DFT results

Si substituting for Al at the Σ9 (221)[1-10] symmetric tilt grain boundary in CsCl-type NiAl, one solute atom per 0.74 nm²; RPBE (remark: not checked against measurements); solute segregation energy to the energetically preferred site from a substitutional site in bulk NiAl (negative if bound): -0.40 eV